First-principles data

Be₁₂Ta (C2/m) by PBE -> density of states within about 0.4 eV of the Fermi level 0.188 states/eV per atom
delafossite AgNiO₂ (R3̄m), neutral Ag vacancy, 28 atoms/cell by PBE -> density of states within about 0.4 eV of the Fermi level 0.466 states/eV per atom, spin polarisation near the Fermi level 64.91 %, net spin moment of the cell 5.556 μB, largest spin moment on one atom 1.066 μB
Ti₂AgIn (P4mm), neutral antisite In on the Ti sublattice (next to 2 Ag, 4 In and 8 Ti), 32 atoms/cell by LDA -> density of states within about 0.4 eV of the Fermi level 0.885 states/eV per atom
CdO (Fm-3m), In substituting for Cd, 25% In by LAK -> density of states within about 0.4 eV of the Fermi level 0.114 states/eV per atom
TaWTe₄ (P6̄m2), neutral Te vacancy (next to 3 Ta), 24 atoms/cell by rev-vdW-DF2 (remark: doubtful) -> density of states within about 0.4 eV of the Fermi level 0.386 states/eV per atom
In₂TeSe (P4/mmm) by PBEsol -> density of states within about 0.4 eV of the Fermi level 0.385 states/eV per atom, shear modulus (Hill average) 23.82 GPa, Young's modulus (Hill average) 62.06 GPa, energy of mixing from InTe and InSe in the Fm-3m structure 26.27 meV/atom, Poisson's ratio (Hill average) 0.303, longitudinal speed of sound in a polycrystal 3.542 km/s
Zr3TiTe8 (P2/m) by optB88-vdW (remark: doubtful: the average over energy may be far from the value at the Fermi level itself, and can even change the other way) -> density of states within about 0.4 eV of the Fermi level 0.354 states/eV per atom
cubic BaPbO₃ (Pm3̄m) by PBE (remark: doubtful) -> density of states within about 0.4 eV of the Fermi level 0.101 states/eV per atom
TaTiB₄ (P6/mmm), neutral Ti vacancy, 24 atoms/cell by r2SCAN -> density of states within about 0.4 eV of the Fermi level 0.150 states/eV per atom
Ta₂Nb₂CN₃ (P3m1) by PBE -> density of states within about 0.4 eV of the Fermi level 0.335 states/eV per atom
Cu₃Al (P2₁/m) by PBEsol -> density of states within about 0.4 eV of the Fermi level 0.279 states/eV per atom
CaIn₂ (P6₃/mmc), Ga substitutional on In, 25% Ga-doped, under -2.4% (0001) epitaxial strain by LDA -> density of states within about 0.4 eV of the Fermi level 0.180 states/eV per atom